Calculated properties

Ca3BiN (10-10) (space group P6_3/mmc) by r2SCAN+rVV10 (remark: about 1.6 eV less on a face of like energy) => ionization energy (IE) calculated with a semilocal XC functional 3.56 eV, EA (semi-local DFT) 2.40 eV
Hg2ZnS3 (space group Cmc2_1) by a model fitted to full electron-phonon transport (PBEsol, on bands fitted to HSE06's) => peak n-type power factor (PF) 5.8 μW/(cm K²)